Computed values

cubic Cu [No. 225], Mo-F complex formed by replacing two Cu atoms with one Mo and one F, supercell with 108 lattice sites / r2SCAN (remark: this method missed its lab check on indium's pairs in Cu and Ag) / E_bind for the most energetically favourable geometry found (positive if bound): 0.220 eV